Computed values

When SnIn5 (R32) (+2% biaxial strain in (0001), no Poisson relaxation) is calculated with SevenNet-l3i5 (machine-learned potential) (remark: doubtful: it relaxed to a cell whose proportions differ from the given one's by over 8%), the strain energy is 4.796 meV atom⁻¹ and the avg. in-plane stress (+ = tension) is 1.294 GPa.
We ran PBEsol on ZnGeN2 (R3m) (+2% uniaxial strain along [0001]) and found that its strain energy is 3.860 meV atom⁻¹ and its tension-positive uniaxial stress is 5.522 GPa.
When CuAg2Co (R3m) (uniaxial [0001] strain of -3%, laterally clamped) is calculated with PET-OMat-S (machine-learned potential), the strain energy is 8.095 meV atom⁻¹ and the tension-positive uniaxial stress is -6.120 GPa.
When LiLaV2O7 (I-4m2) (+3% uniaxial strain along [110]) is calculated with PBEsol, the strain energy is 6.291 meV atom⁻¹ and the tension-positive uniaxial stress is 5.784 GPa.
We ran PBEsol on Bi2Mg2Ca (P-3m1) (-0.5% [1-100] uniaxial strain) and found that its strain energy is 0.175 meV atom⁻¹ and its tension-positive uniaxial stress is -0.294 GPa.
When SnZrSr2O6 (I4/m) (under biaxial strain of +0.75% in the (001) plane) is calculated with rigid-ion Morse (force field), the strain energy is 1.407 meV atom⁻¹ and the avg. in-plane stress (+ = tension) is 2.164 GPa.
We ran PBE+D3(BJ) on MoTiS4 (P-3m1) (+3% biaxial strain in the (0001) plane) and found that its strain energy is 21.87 meV atom⁻¹ and its avg. in-plane stress (+ = tension) is 6.529 GPa.
When NbKO3 (Pm-3m) (+1.2% [111] uniaxial strain) is calculated with r²SCAN, the strain energy is 1.333 meV atom⁻¹ and the tension-positive uniaxial stress is 3.110 GPa.